Computed values

## cubic ordered Mg$_{0.25}$Zn$_{0.75}$Se (No. 215), interstitial B atom, ordered alloy
G0W0@r²SCAN + r²SCAN relaxation energies results
remark: a lower state may be missing; the host's gap may be too narrow; not converged with the cell's size; not checked against measurements
(+1/0) level relative to the valence band maximum: 2.46 eV
acceptor ionization energy (0/−1): 2.57 eV

## ordered Hf$_{0.5}$Zr$_{0.5}$O$_2$ (No. 7), Sc–Y defect pair (Sc$_{\mathrm{Hf}}$–Y$_{\mathrm{Zr}}$), ordered alloy, lowest-energy configuration for each charge state
DD-r²SCAN results
remark: the pair may not be bound; not checked against measurements
(0/−2) level relative to the valence band maximum: 1.29 eV
pressure derivative of the (0/-2) level position above the valence-band maximum: -8 meV/GPa
∂(E$_{CBM}$ − ε(0/-2))/∂P: 22 meV/GPa

## 4H-SiC (No. 186), B–vacancy defect pair (B$_{\mathrm{C}}$–Vac$_{\mathrm{Si}}$), at the h site of Si and the k site of C, spin moment 2 μB in charge state -1 and 1 μB in charge state -2
HISS results
remark: the same atoms are lower as another defect; this method missed its lab check
(−1/−2) level relative to the valence band maximum: 2.76 eV
(−1/−2) level's depth below the conduction band minimum: 0.93 eV

## wurtzite GaN, Cd–Mn defect pair (Cd$_{\mathrm{Ga}}$–Mn$_{\mathrm{Ga}}$), global-minimum configuration found for each charge state
DFT (r2SCAN) results
remark: not checked against measurements
(+1/0) level relative to the valence band maximum: 0.84 eV
pressure derivative of the (+1/0) level position above the valence-band maximum: 3 meV/GPa
∂(E$_{CBM}$ − ε(+1/0))/∂P: 32 meV/GPa

## monoclinic BiSbTe$_3$ (No. 10), C-on-Sb substitution, ordered alloy
G0W0@r²SCAN + r²SCAN+rVV10 relaxation energies results
remark: an unsure finite-size correction; spin-orbit coupling matters here, and is left out; a charge may not be stable; not converged with the cell's size; not checked against measurements
(+1/0) level relative to the valence band maximum: 0.28 eV
acceptor ionization energy (0/−1): 0.35 eV

## diamond (C), substitutional vanadium impurity, net magnetization 1 μB (q = 0), 2 μB (q = -1)
DFT (r2SCAN) results
remark: this method missed its lab check
acceptor ionization energy (0/−1): 2.51 eV
(0/−1) level's depth below the conduction band minimum: 1.85 eV

## zinc-blende GaAs (F-43m), C on As's site next to Ga on As's site, in its lowest form at each charge
hybrid DFT (HSE06) results
remark: the spin is unsure
acceptor ionization energy (0/−1): 0.35 eV
pressure derivative of the (0/-1) level position above the valence-band maximum: -9 meV/GPa
∂(E$_{CBM}$ − ε(0/-1))/∂P: 126 meV/GPa

## monoclinic HfO$_2$, K-on-Hf substitution
DD-RSH-CAM results
(+1/0) level relative to the valence band maximum: 1.70 eV

## orthorhombic PbZrO$_3$, Br-on-O substitution, 4f position, CN = 2 (Zr), average bond length 2.05 Å
r²SCAN with HSE06 band edges results
remark: a lower state may be missing; the host's gap is unsure; the carriers probably lie mostly on the host's atoms; this method missed its lab check
(+1/−1) level relative to the valence band maximum: 3.58 eV
(+1/−1) level's depth below the conduction band minimum: 0.27 eV

## rock-salt MgO, Ga–Sc defect pair (Ga$_{\mathrm{Mg}}$–Sc$_{\mathrm{Mg}}$), global-minimum configuration found for each charge state
DD-r²SCAN results
remark: the pair may not be bound; not checked against measurements
(+2/0) level relative to the valence band maximum: 6.58 eV
pressure derivative of the (+2/0) level position above the valence-band maximum: 29 meV/GPa
∂(E$_{CBM}$ − ε(+2/0))/∂P: 36 meV/GPa

## wurtzite AlN (P63mc), Ti on Al's site next to interstitial H, net spin 1 μB at charge +1 and 0 μB at charge 0, in a metastable form at charge +1
DD-r²SCAN results
remark: one charge is never the lowest (negative U)
(+1/0) level relative to the valence band maximum: 1.73 eV
donor ionization energy (+1/0): 4.92 eV

## tetragonal perovskite BaTiO$_3$, Si-on-O substitution, site 1b, first coordination shell 2 × Ti, average site–Ti distance 2.05 Å
r²SCAN with HSE06 band edges results
remark: the perfect host is probably unstable at 0 K; a charge may not be stable; an unsure finite-size correction; the host's gap is unsure
(+6/+4) level relative to the valence band maximum: 2.78 eV
(+6/+4) level's depth below the conduction band minimum: 0.52 eV

## Ga7AlAs8 (F-43m), Ru on Al's site, an ordered alloy
DD-RSH-CAM results
remark: spin-orbit coupling matters here, and is left out; less sure for a partly filled d or f shell
(+1/0) level relative to the valence band maximum: 0.67 eV
donor ionization energy (+1/0): 1.04 eV

## tetragonal ordered In$_{0.5}$Al$_{0.5}$P (No. 115), Rh-on-In substitution
hybrid DFT (HSE06) results
remark: less sure for a partly filled d or f shell
(+1/0) level relative to the valence band maximum: 0.56 eV
donor ionization energy (+1/0): 1.71 eV
acceptor ionization energy (0/−1): 1.18 eV
(0/−1) level's depth below the conduction band minimum: 1.09 eV
(−1/−2) level relative to the valence band maximum: 1.82 eV
(−1/−2) level's depth below the conduction band minimum: 0.45 eV

## Cr on Mo's site beside an adatom of H in free-standing monolayer 2H-MoTe2
hybrid DFT (HSE06) results
remark: the defect holds the carrier little better than the perfect sheet does; the same atoms are lower as another defect; a charge is only barely stable; such values missed their lab check
(−1/−2) level relative to the valence band maximum: 1.54 eV
(−1/−2) level's depth below the conduction band minimum: 0.03 eV
defect level ε(-1/-2) with respect to the vacuum level: -3.67 eV

## interstitial Fe in organosilicate glass (SiCOH) with a CH3/Si ratio of 2/3, cell average, taking the minimum-energy configuration from each cell
DFT (r2SCAN) results
remark: not checked against measurements; the glass is a bond-switching model
(+2/+1) level relative to the valence band maximum: 2.00 eV
(+1/0) level relative to the valence band maximum: 3.51 eV
acceptor ionization energy (0/−1): 5.12 eV

## diamond cubic Si (No. 227), As–Si defect pair (As$_{\mathrm{Si}}$–Si$_{\mathrm{i}}$), net magnetization 0 μB (q = +3), 1 μB (q = +2)
DD-r²SCAN results
remark: one charge is never the lowest (negative U); the pair isn't bound at some charges
(+3/+2) level relative to the valence band maximum: 0.16 eV
(+3/+2) level's depth below the conduction band minimum: 0.98 eV

## diamond-cubic Ge (Fd-3m), As on Ge's site next to Bi on Ge's site, in its lowest form at each charge
DD-r²SCAN results
remark: the pair may not be bound
(+2/0) level relative to the valence band maximum: 0.23 eV
pressure derivative of the (+2/0) level position above the valence-band maximum: -13 meV/GPa
∂(E$_{CBM}$ − ε(+2/0))/∂P: 61 meV/GPa

## free-standing 2H-MoSe$_2$ monolayer with an adsorbed I atom
dielectric-dependent range-separated hybrid r²SCAN results
remark: such values missed their lab check
(+1/0) level relative to the valence band maximum: 0.23 eV
donor ionization energy (+1/0): 2.21 eV
defect level ε(+1/0) with respect to the vacuum level: -5.76 eV
acceptor ionization energy (0/−1): 1.43 eV
(0/−1) level's depth below the conduction band minimum: 1.00 eV
defect level ε(0/-1) with respect to the vacuum level: -4.55 eV

## cubic ordered ZnSe$_{0.25}$S$_{0.75}$ (No. 215), W-on-Zn substitution, ordered alloy
hybrid DFT (HSE06) results
remark: spin-orbit coupling matters here, and is left out; less sure for a partly filled d or f shell; a charge may not be stable; the host's gap may be too narrow
acceptor ionization energy (0/−1): 2.96 eV
(0/−1) level's depth below the conduction band minimum: 0.08 eV

## zinc-blende GaP (F-43m), Zn on Ga's site next to a vacancy of P, in its lowest form at each charge
DD-r²SCAN results
remark: not checked against measurements
acceptor ionization energy (0/−1): 1.50 eV
pressure derivative of the (0/-1) level position above the valence-band maximum: -25 meV/GPa
∂(E$_{CBM}$ − ε(0/-1))/∂P: 7 meV/GPa

## monoclinic ZrO2 (P21/c), interstitial C, net spin 1 μB at charge +3 and 0 μB at charge +2, in a metastable form at charge +2
DD-r²SCAN results
remark: one charge is never the lowest (negative U)
(+3/+2) level relative to the valence band maximum: 3.01 eV
(+3/+2) level's depth below the conduction band minimum: 3.00 eV

## an adatom of Sn on free-standing monolayer InSe
r²SCAN+rVV10 results
remark: such values missed their lab check
(+2/+1) level relative to the valence band maximum: 0.31 eV
(+2/+1) level's depth below the conduction band minimum: 1.76 eV
defect level ε(+2/+1) with respect to the vacuum level: -5.96 eV
(+1/0) level relative to the valence band maximum: 1.27 eV
donor ionization energy (+1/0): 0.80 eV
defect level ε(+1/0) with respect to the vacuum level: -5.00 eV

## monoclinic Al$_7$BN$_8$ (No. 8), Mn-on-Al substitution, ordered alloy, Wyckoff position 4b, coordinated by 4 N at an average distance of 1.90 Å
r²SCAN with HSE06 band edges results
remark: less sure for a partly filled d or f shell; the host's gap may be too narrow; this method missed its lab check
(+2/+1) level relative to the valence band maximum: 1.64 eV
(+2/+1) level's depth below the conduction band minimum: 3.44 eV
(+1/0) level relative to the valence band maximum: 1.89 eV
donor ionization energy (+1/0): 3.20 eV
acceptor ionization energy (0/−1): 2.63 eV
(0/−1) level's depth below the conduction band minimum: 2.45 eV

## wurtzite BeO (No. 186), Ce-on-Be substitution
r²SCAN with HSE06 band edges results
remark: less sure for a partly filled d or f shell; an unsure finite-size correction; the host's gap may be too narrow; not checked against measurements
(+2/+1) level relative to the valence band maximum: 3.24 eV
(+2/+1) level's depth below the conduction band minimum: 6.32 eV

## LiNbO3-type LiTaO$_3$, Ag-on-Ta substitution
G0W0@r²SCAN + r²SCAN relaxation energies results
remark: less sure for a partly filled d or f shell; a charge may not be stable; the host's gap is unsure; not converged with the cell's size; not checked against measurements
acceptor ionization energy (0/−1): 1.84 eV

## cubic Y2O3 (Ia-3), Mn on Y's site, on the Y site with 6 O neighbours at a mean 2.28 Å, net spin 4 μB at charge 0 and 5 μB at charge -1
DFT (r2SCAN) results
remark: this method missed its lab check
acceptor ionization energy (0/−1): 2.39 eV
(0/−1) level's depth below the conduction band minimum: 2.29 eV

## Mg3CdTe4 (P-43m), interstitial P, an ordered alloy
r²SCAN+rVV10 with HSE06 band edges results
remark: a lower state may be missing; the guest may have taken a host atom's site; spin-orbit coupling matters here, and is left out; a charge may not be stable; an unsure finite-size correction; the host's gap may be too narrow
(+3/+1) level relative to the valence band maximum: 0.26 eV
(+3/+1) level's depth below the conduction band minimum: 2.49 eV

## α-quartz SiO2 (P3221), B on Si's site next to Ga on Si's site, in its lowest form at each charge
DD-r²SCAN results
remark: the pair may not be bound; not checked against measurements
(−1/−2) level relative to the valence band maximum: 5.53 eV
pressure derivative of the (-1/-2) level position above the valence-band maximum: -20 meV/GPa
∂(E$_{CBM}$ − ε(-1/-2))/∂P: 149 meV/GPa

## beta-Ga$_2$O$_3$, Nb-on-Ga substitution, Ga site type: 6 × O at mean 2.00 Å, spin polarization 0 μB at q = +2 and 1 μB at q = +1
HISS results
remark: this method missed its lab check
(+2/+1) level relative to the valence band maximum: 3.48 eV
(+2/+1) level's depth below the conduction band minimum: 1.91 eV

## GaAl7N8 (Cm), Gd on Al's site, an ordered alloy, on the 2a site with 4 N neighbours at a mean 1.90 Å
hybrid DFT (HSE06) results
remark: the host's gap may be too narrow; 4f levels left out
(+1/0) level relative to the valence band maximum: 0.22 eV
donor ionization energy (+1/0): 5.01 eV

## cubic ordered Ga$_{0.25}$Al$_{0.75}$P (No. 215), W-on-Al substitution, ordered alloy
r²SCAN with HSE06 band edges results
remark: spin-orbit coupling matters here, and is left out; less sure for a partly filled d or f shell; a charge may not be stable
(+2/+1) level relative to the valence band maximum: 0.14 eV
(+2/+1) level's depth below the conduction band minimum: 2.17 eV